compound & symmetry & system & functional & remark & result \\
\hline
amorphous In-Ga-Zn oxide (In:Ga:Zn = 1:4:1) & - & O atom (bonded to 3 Ga; 3.98 Å from the defect) at an O vacancy (charge 0; the missing O was bonded to 1 In and 1 Ga; nearest metals Ga at 1.6 Å, In at 1.7 Å, Ga at 2.8 Å, Zn at 3.0 Å and Ga at 3.7 Å) & DFT (r2SCAN) & not checked against measurements; a learned potential made the glass; with the core hole its sign may differ & initial-state O 1s binding-energy shift (relative to its element's mean in the defect-free film) -0.03 eV; initial-state O 1s binding-energy shift (relative to the same atom without the defect) 0.03 eV \\
gaseous [Ti(vinyl)4]2 & - & - & PBE0-D3(BJ) & - & shortest Ti-C distance (centre to ligand) 2.036 Å; longest Ti-C distance (centre to ligand) 2.489 Å; intrinsic atomic orbital charge on the central Ti 1.23 e; Bader charge on the central Ti 1.93 e; distance between the two central atoms 2.905 Å \\
amorphous SiN:H network in which H makes up 20% of the atoms (Si$_{44}$N$_{62}$H$_{26}$ cell) & - & reaction Si-H + CH3OH → Si-OCH3 + H2 of one molecule with one Si-H bond, avg. over 3 typical bond sites & r2SCAN on r2SCAN+rVV10 geometries & the same calculation in r2SCAN+rVV10 missed its lab check on reaction energies; the glass is a bond-switching model & reaction energy (from the free gas and the empty glass, with the by-product removed to the gas, negative if favourable) -0.28 eV \\
reaction Ru(C2H5)Cp(CO)* → Ru(C2H5)(CO)* + (Cp)* on Ru(10-11) & - & - & harmonic transition-state theory on rev-vdW-DF2 & this method missed its lab check on barriers; the barrier may be far too high, as the path may not begin at the reactant's lowest pose; the path may not begin at the reactant's pose & log10 of the backward rate constant in s⁻¹ (300 °C, per site at unit coverages) 0.8 \\
tantalum dihydride & Fm$\bar{3}$m, No. 225 & - & rev-vdW-DF2 & not checked against measurements & formation energy -0.10 eV per atom \\
the gas-phase dissociative electron attachment e⁻ + RhCl2(OH) → RhCl(OH) + Cl⁻ & - & - & B2GP-PLYP-D3(BJ)//ωB97X-D3(BJ) & not checked against measurements; a ground state's spin is unsure & thermochemical threshold energy at 0 K -1.06 eV \\
Zr9Ni11 & I4/m & r2SCAN structure & HSE06 + Boltzmann transport with a constant mean free path & the same calculation in r2SCAN missed its lab check & ordinary weak-field Hall coefficient at 295 K (negative if electron-like) (field along a) 8.02 ×10⁻¹⁰ m³/C; ordinary weak-field Hall coefficient at 295 K (negative if electron-like) (field along c) 7.39 ×10⁻¹⁰ m³/C; ordinary weak-field Hall coefficient at 295 K (negative if electron-like) (averaged over directions) 7.81 ×10⁻¹⁰ m³/C \\
gas-phase dissociative electron attachment e⁻ + AlMe(NMe2) → AlMe + NMe2⁻ & - & - & r2SCAN-D4//ωB97X-D3(BJ) & not checked against measurements & thermochemical threshold energy at 0 K 2.10 eV \\
polar orthorhombic (Pca21) ZrO2 with Ca on 3.12% of the cation sites and compensating vacancies on 1.56% of the O sites & - & clamped to the polar phase's (001) plane at -2% biaxial strain, in its own lowest orientation, one quasi-random Zr31CaO63 cell & DFT (LDA) & not checked against measurements & shortest edge of the pseudocubic cell 4.920 Å; middle edge of the pseudocubic cell 5.110 Å; longest edge of the pseudocubic cell 5.240 Å \\
Si–H bond-breaking reaction of Si(GeH$_3$)$_3$–H, a cluster model for SiGe, with OH⁻(aq) & - & microsolvated by 3 extra waters, 1 mol/L etchant, associative route & PBE0-D3(BJ)/SMD//B3LYP-D4 & this method missed its lab check; in ωB97M-V/SMD it lies below a neighboring minimum, so is no barrier from that side & Gibbs energy of the third transition state relative to the separated reactants (H transfer, 25 °C) 57.6 kJ/mol \\
SiGe (F-43m) with Sn on 6.25% of the Ge sites (1.5×10²¹ cm⁻³) & - & ordered alloy, periodic array of neutral dopants, at the undoped r2SCAN lattice, no spin-orbit coupling & LAK on r2SCAN geometries & not checked against measurements & energy of the conduction valley at L relative to the band edge (undoped host) 0.450 eV; change on doping in the energy of the conduction valley at L relative to the band edge 0.051 eV \\
calcium monosilicide & Cmcm, No. 63 & Si excess of 0.2 at.% & PBEsol + transition-state theory with r2SCAN vibrations & the same calculation in r2SCAN missed its lab check on diffusion in compounds; a lower path may exist & Arrhenius activation energy at 300 °C of the net-transport (not tracer) diffusivity of Si (along c) 1.56 eV; log10 of the net-transport (not tracer) diffusivity of Si in cm²/s at 100 °C (along c) -22.1; log10 of the net-transport (not tracer) diffusivity of Si in cm²/s at 300 °C (along c) -15.5; log10 of the net-transport (not tracer) diffusivity of Si in cm²/s at 400 °C (along c) -13.4 \\
an extra Ru atom in silicon-rich hydrogenated amorphous silicon nitride (SiN:H) with 13% H & - & charge 0, mean over cells & DFT (r2SCAN) & the glass is a bond-switching model & net spin moment (at the transition state of migration) 0 μB; distance from Ru to its nearest atom (at the transition state of migration) 2.06 Å; strain energy of the glass (at the transition state of migration) 3.70 eV \\
one Mo adatom on free-standing monolayer 1H-MoS$_2$ with two S vacancies, one per face at the closest possible separation, under 2% biaxial tensile strain & - & - & rev-vdW-DF2 on r2SCAN+rVV10 geometries & the same calculation in r2SCAN+rVV10 missed its lab check & binding energy (at its deepest site, against the free atom, positive if bound) 4.84 eV; energy relative to the free atom (at the transition state for passing through) -2.95 eV; energy relative to an adatom on the pristine sheet (at its deepest site) -2.94 eV; energy relative to an adatom on the pristine sheet (at the transition state for passing through) -1.04 eV \\
reaction Al(iPr-amd)(C2H5)* → Al(C2H5)* + iPr-amd* on Al-terminated θ-CuAl2(001) & - & iPr-amd: N,N'-diisopropylacetamidinate & harmonic transition-state theory on r2SCAN+rVV10//rev-vdW-DF2 & the same calculation in rev-vdW-DF2 missed its lab check on barriers; DFT didn't follow the whole path & log10 of the forward rate constant in s⁻¹ (200 °C) 1.9; log10 of the forward rate constant in s⁻¹ (300 °C) 4.0; log10 of the forward rate constant in s⁻¹ (400 °C) 5.5; log10 of the backward rate constant in s⁻¹ (300 °C, per site at unit coverages) 2.5 \\
YAl$_2$ & Fd$\bar{3}$m, No. 227 & Al_Y–V_Y defect complex & RPBE + transition-state theory with r2SCAN vibrations & the same calculation in r2SCAN missed its lab check on diffusion in compounds & log10 of the defect's own diffusion coefficient in cm²/s at 300 °C -14.2 \\